Simulation summary

| Crystal | System | Theory | Remark | Stable charge with the Fermi level at the VBM of 4H-SiC [e] | Stable charge with the Fermi level at the CBM of 4H-SiC [e] |
|---|---|---|---|---|---|
| near-interface oxygen interstitial in SiO$_{2}$/4H-SiC(1-100) | 0.0 Å into the 4H-SiC from interface 2, bonded to 2 Si at charge +1, bonded to 2 Si at charge -2 | r2SCAN | one site in one model; shallow levels aren't counted; the defect moves or rebonds away from this site | 0.00 | -2 |